alpha-Al2O3 in R-3c, carbon–magnesium defect pair (C_Al–Mg_Al), charge -1, spin 1/2, about C1 symmetry, nucleus: Al with 6 O at 1.83 to 2.08 Å, 3.14 Å from the atom with the most spin by r²SCAN on HSE06 geometries => quadrupole coupling eQVzz/h of ²⁷Al 4.32 MHz, net spin on the atom (in its Voronoi cell) 0.006 electrons